First-principles data

GGA-PBE predicts that calcium boride (Pm3̄m) (lattice fixed to that of LaB₆) has a mean nearest-neighbour distance of 1.873 Å and an average Ca-site bond length (24 nearest neighbors) of 3.054 Å. GGA-PBEsol predicts that SnSi2O6 (C222) (+1.6% biaxial strain in the (001) plane, other dimensions held) has a mean nearest-neighbour distance of 1.664 Å, a smallest first-neighbour distance of tin of 1.937 Å and a longest Sn–X distance (X = first-shell neighbor) of 1.937 Å. GGA-PBEsol predicts that a sheet of moly disulfide (biaxial strain ε_∥ = -1.6%) has a mean nearest-neighbour distance of 2.381 Å, a distance between the outermost atomic planes of 3.153 Å, a smallest first-neighbour distance of molybdenum of 2.381 Å and a longest Mo–X distance (X = first-shell neighbor) of 2.381 Å. GGA-PBEsol gives a sheet of TaMoS₂Se₂ (biaxial strain ε_∥ = +1%) a mean nearest-neighbour distance of 2.456 Å, a distance between the outermost atomic planes of 3.281 Å, a smallest first-neighbour distance of tantalum of 2.442 Å and a longest Ta–X distance (X = first-shell neighbor) of 2.592 Å. GGA-PBEsol predicts that Fe7Co (Immm) (+1% biaxial strain in the (001) plane, other dimensions held) has a mean nearest-neighbour distance of 2.427 Å, a smallest first-neighbour distance of iron of 2.425 Å and a longest Fe–X distance (X = first-shell neighbor) of 2.445 Å. LDA gives MgCdZn₄S₆ (R3m) (ε_biax = +1% in the (112̄0) plane, all other strains zero) a mean nearest-neighbour distance of 2.335 Å, a smallest first-neighbour distance of sulfur of 2.304 Å and a longest S–X distance (X = first-shell neighbor) of 2.504 Å. GGA-PBEsol gives MoNbN₂ (P6̄m2) ([0001], [112̄0] shear strain component = +2.25%) a mean nearest-neighbour distance of 2.138 Å, a smallest first-neighbour distance of nitrogen of 2.124 Å and a longest N–X distance (X = first-shell neighbor) of 2.195 Å. PBE+D3(BJ) gives LiMo₃Se₆ (P3̄m1) (lattice fixed to that of LiTi₃Se₆) a mean nearest-neighbour distance of 2.579 Å and an average Mo-site bond length (6 nearest neighbors) of 2.580 Å. GGA-PBE predicts that IrCoGeSi (P2₁) (ε_biax = +3% in the (001) plane, all other strains zero) has a mean nearest-neighbour distance of 2.334 Å, a smallest first-neighbour distance of silicon of 2.283 Å and a longest Si–X distance (X = first-shell neighbor) of 3.161 Å. GGA-PBEsol gives zinc blende gallium monoarsenide ([110], [001] shear strain component = +1.5%) a mean nearest-neighbour distance of 2.443 Å, a smallest first-neighbour distance of arsenic of 2.443 Å and a longest As–X distance (X = first-shell neighbor) of 2.459 Å. GGA-PBEsol predicts that InScAl₄N₆ (Cm) (lattice fixed to that of InGaAl₄N₆) has a mean nearest-neighbour distance of 1.904 Å and an average Sc-site bond length (4 nearest neighbors) of 2.037 Å. GGA-PBEsol gives a sheet of tungsten(IV) sulfide (in-plane uniaxial ε = +1%, ⊥ shortest lattice translation) a mean nearest-neighbour distance of 2.399 Å, a distance between the outermost atomic planes of 3.126 Å, a smallest first-neighbour distance of tungsten of 2.399 Å, a longest W–X distance (X = first-shell neighbor) of 2.407 Å and an in-plane transverse strain of -0.197 %.